Simulation summary

crystal & symmetry & method & remark & formation energy [eV/atom] \\
\hline
LaBiAl2O6 & P42/mcm & GGA-PBEsol & - & -2.75 \\
W$_{3}$NbS$_{4}$Te$_{4}$ & Pm & LAK & doubtful: it includes the strain energy of another functional's geometry & -0.40 \\
CaMgAsCl & Pmm2 & LDA & - & -1.51 \\
TiCoAl2 & R-3m & PET-OMat-S (machine-learned potential) & - & -0.19 \\